At the DFT (PBEsol) level, the band of the C-C stretch of CH bonded to two C and Hf (mixed with the bend of CH bonded to two C and Hf; the higher in wavenumber of 2 such; 4 modes per cell) at the reacting site before the step O-Hf(C5H5)2Cl* + H2O → O-Hf(C5H5)2(OH)* + HCl (earlier: HfCp2Cl2 binds at O-H and loses Cl as HCl) on (101)-oriented alpha-cristobalite SiO2 with 4.9 Q3 Si-OH surface sites per nm² (1.6 nm² supercell) (remark: not checked against measurements) shows an infrared band strength per cell for out-of-plane polarisation of 1.4 km/mol.
According to hybrid DFT (HSE06), In on C's site in C (space group Fd-3m) (net spin 1 μB at charge 0 and 0 μB at charge -1) (remark: such values missed their lab check) has a full width at half maximum of the emission band at 0 K for electron capture at charge 0 of 0.29 eV and a PL FWHM (0 K, hole capture, initial charge -1) of 0.27 eV.
According to r²SCAN ΔSCF on r²SCAN+rVV10 geometries, an O atom (bonded to C, and to Ga of the surface; O-C 1.25 Å, O-surface Ga 1.98 Å) of intact adsorbed Mo(CO)6 on beta-Ga2O3 (010) (clean surface) (adsorbate coverage of 0.73 per nm²) (remark: its lab check passed, but had no case like this; the surface is metastable, as it has a lower form) has an O 1s BE (vs. E_vac of the adsorbate-free surface, one-point calibration to experiment) of 538.15 eV, an E_B(O 1s) − E_B(substrate O 1s) of 1.81 eV, an initial-state term of ΔE_B(O 1s) relative to the substrate line of 1.47 eV and a final-state relaxation term in BE(O 1s) − BE(substrate O 1s) of 0.34 eV.
At the DFT (r2SCAN) level, In2O3 (Ia-3) doped with arsenic to 9.5×10²⁰ cm⁻³ (3.12% of the indium sites) (neutral dopant in a periodic supercell, site coordinated by 6 O, undoped r2SCAN lattice parameters, site symmetry 1, without SOC) (remark: not checked against measurements; another form is close in energy, and other methods may prefer it) shows a computed centroid of the second-lowest in-gap impurity band, measured from the valence band maximum of 1.27 eV, a computed lower edge of the second-lowest in-gap impurity band relative to the valence band maximum of 0.96 eV, a computed E_top(second-lowest impurity band, in gap) − E_VBM of 1.33 eV, a fractional occupancy of the second-lowest impurity band within the band gap of 100 %, a share on As of the second-lowest impurity band in the gap of 24 % and a fraction on the neighbours of As of the second-lowest impurity band in the gap of 56 %.